Within rev-vdW-DF2, Al(CH3)2Cl at Al-terminated TiAl(110) (γ phase) precovered by 19.0 Ti per nm² (in-plane cell area 1.37 nm²) (remark: the surface itself rearranges; the layer rearranges into a lower form than its reference; an adsorbed state may be short-lived; it may split as it lands) is found to have a minimum bond length from adsorbed-species aluminum to surface titanium of 2.71 Å, a minimum bond length from adsorbed-species carbon to surface titanium of 2.25 Å, a minimum bond length from adsorbed-species chlorine to surface titanium of 2.37 Å, a largest Al-C bond length inside the adsorbate of 2.12 Å and a d(Al–Cl) in the adsorbate of 2.56 Å.